Q: What does PET-OMat-S (machine-learned potential) give for wolframite-type NiMoO4 (+2.4% [100] uniaxial strain) (remark: not the ground state)?
A: The minimum optical phonon frequency ω_min at the Γ point (imaginary modes negative) is 108.2 cm^-1.

Task: estimate the PBEsol result for La2O2Se (I4/mmm) (-0.5% biaxial strain in the (001) plane).
Answer: minimum optical phonon frequency ω_min at the Γ point (imaginary modes negative) 79.39 cm^-1, average lattice thermal conductivity at room temperature 9.927 W/m-K, κL (⊥ c, 300 K) 12.34 W/m-K, c-axis lattice thermal conductivity at room temperature 5.103 W/m-K and lattice thermal conductivity (κxx + κyy + κzz)/3 at room temperature with one isotope per element 10.12 W/m-K

Q: What does PET-OMat-S (machine-learned potential) give for ZnTl2SnAs4 (I-42m) (on the lattice of ZnIn2SnAs4)?
A: The minimum optical phonon frequency ω_min at the Γ point (imaginary modes negative) is 30.00 cm^-1.

Task: estimate the PBEsol result for ScAgCuCd (F-43m) (on the lattice of ScAgCuIn).
Answer: minimum optical phonon frequency ω_min at the Γ point (imaginary modes negative) 96.81 cm^-1

Q: What does PBEsol give for In2AlP2As (I-4m2, #119) (biaxially strained by +1.6% in the (001) plane, cell otherwise fixed)?
A: The minimum optical phonon frequency ω_min at the Γ point (imaginary modes negative) is 59.92 cm^-1.

Task: estimate the r2SCAN result for Sc2ZnSnO6 (R3, #146).
Answer: minimum optical phonon frequency ω_min at the Γ point (imaginary modes negative) 113.2 cm^-1, mean electronic dielectric constant ε∞ 4.292, directionally averaged long-wavelength refractive index 2.072 and signed birefringence (nε − nω) -0.053

Task: estimate the PBEsol result for AlB4P3As2 (R3m, #160) (at 6 GPa).
Answer: minimum optical phonon frequency ω_min at the Γ point (imaginary modes negative) 76.91 cm^-1

Q: What does r²SCAN+rVV10 give for 2H-MoTe2?
A: The minimum optical phonon frequency ω_min at the Γ point (imaginary modes negative) is 23.74 cm^-1.

Task: estimate the HSE06 result for Au3AgCu2 (P4/mmm).
Answer: minimum optical phonon frequency ω_min at the Γ point (imaginary modes negative) 46.88 cm^-1

Q: What does r²SCAN+D3(BJ) give for α-N (Pa-3, #205) (at 3 GPa) (remark: doubtful: the result may have an error that comes from the set-up or the analysis)?
A: The minimum optical phonon frequency ω_min at the Γ point (imaginary modes negative) is 51.87 cm^-1.

Task: estimate the r2SCAN result for In2GaAlP4 (Pm, #6) (-1% [010] uniaxial strain).
Answer: minimum optical phonon frequency ω_min at the Γ point (imaginary modes negative) 56.31 cm^-1

Task: estimate the PBEsol result for AlB3P4 (R3m, #160).
Answer: minimum optical phonon frequency ω_min at the Γ point (imaginary modes negative) 97.11 cm^-1

Q: What does PET-OMat-S (machine-learned potential) give for CdZn3Se3Te (Pmm2) (+1.2% uniaxial strain along [010])?
A: The minimum optical phonon frequency ω_min at the Γ point (imaginary modes negative) is 46.04 cm^-1.

Task: estimate the PBEsol result for HfNi4Cu (F-43m, #216).
Answer: minimum optical phonon frequency ω_min at the Γ point (imaginary modes negative) 115.1 cm^-1, electron-phonon coupling constant λ 0.170 and conduction-electron mean free path at room temperature 8.430 nm

Q: What does HISS give for MgHf3O4 (Pm-3m, #221)?
A: The minimum optical phonon frequency ω_min at the Γ point (imaginary modes negative) is -466.4 cm^-1.

Q: What does HISS give for Zr2MoPd (P4/mmm)?
A: The minimum optical phonon frequency ω_min at the Γ point (imaginary modes negative) is 52.77 cm^-1.

Task: estimate the r2SCAN result for ordered Sn0.5Ge1.5C (P3m1, #156) (-0.8% isotropic strain within the (0001) plane).
Answer: minimum optical phonon frequency ω_min at the Γ point (imaginary modes negative) 70.17 cm^-1

Q: What does LDA give for AgIn2SnBi (P3m1, #156)?
A: The minimum optical phonon frequency ω_min at the Γ point (imaginary modes negative) is 60.60 cm^-1.

Q: What does r2SCAN give for RbAlPH (P6_3mc, #186) (-3% isotropic strain within the (0001) plane)?
A: The minimum optical phonon frequency ω_min at the Γ point (imaginary modes negative) is 63.78 cm^-1.

Task: estimate the SG4 result for GaAlS2Se (Cm, #8).
Answer: minimum optical phonon frequency ω_min at the Γ point (imaginary modes negative) 80.90 cm^-1, mean electronic dielectric constant ε∞ 6.125 and directionally averaged long-wavelength refractive index 2.475

Task: estimate the PBEsol result for ScAgSe2 (P3m1, #156).
Answer: minimum optical phonon frequency ω_min at the Γ point (imaginary modes negative) 59.71 cm^-1, mean electronic dielectric constant ε∞ 10.47 and directionally averaged long-wavelength refractive index 3.236

Q: What does HSE06 give for Mg3Au2Cu (Cmmm, #65)?
A: The minimum optical phonon frequency ω_min at the Γ point (imaginary modes negative) is 41.68 cm^-1.

Task: estimate the PET-MAD-S 1.6 (machine-learned potential) result for Na2GaI3 (Immm, #71).
Answer: minimum optical phonon frequency ω_min at the Γ point (imaginary modes negative) 26.66 cm^-1

Task: estimate the rVV10 result for CaMgAsI (R-3m, #166).
Answer: minimum optical phonon frequency ω_min at the Γ point (imaginary modes negative) 39.30 cm^-1

Q: What does PBEsol give for CsKMg2As2 (P4mm, #99)?
A: The minimum optical phonon frequency ω_min at the Γ point (imaginary modes negative) is 67.50 cm^-1.

Task: estimate the HSE06 result for InVO4 (I4_1/a, #88).
Answer: minimum optical phonon frequency ω_min at the Γ point (imaginary modes negative) 112.9 cm^-1

Task: estimate the PBEsol result for LaSe2 (Immm, #71) (biaxially strained by +2.25% in the (010) plane, cell otherwise fixed).
Answer: minimum optical phonon frequency ω_min at the Γ point (imaginary modes negative) -38.97 cm^-1

Task: estimate the SevenNet-0 (machine-learned potential) result for ZnCd2Al3Bi3Te3 (Cm, #8).
Answer: minimum optical phonon frequency ω_min at the Γ point (imaginary modes negative) 36.16 cm^-1

Task: estimate the HSE06 result for Ta2Al3Si (Fmmm).
Answer: minimum optical phonon frequency ω_min at the Γ point (imaginary modes negative) 77.24 cm^-1

Task: estimate the r2SCAN result for AgBiOSe (P4/nmm, #129) (biaxially strained by +3% in the (110) plane, cell otherwise fixed).
Answer: minimum optical phonon frequency ω_min at the Γ point (imaginary modes negative) -54.14 cm^-1

Q: What does HSE06 give for B11 TiAu (P4/nmm, #129) (+0.8% [001] uniaxial strain)?
A: The minimum optical phonon frequency ω_min at the Γ point (imaginary modes negative) is 104.8 cm^-1.

Task: estimate the PBEsol result for CrMoNi8 (P4/m, #83).
Answer: minimum optical phonon frequency ω_min at the Γ point (imaginary modes negative) 160.2 cm^-1